compound, space group, functional, remark, result
Ga2B2AsSb3, Pm, MACE-MPA-0 (machine-learned potential), -, B0 70 GPa
K6MgTe4, P63mc, PET-MAD-S 1.6 (machine-learned potential), without LO-TO splitting, highest phonon wavenumber at q = 0 (without LO–TO splitting) 244 cm⁻¹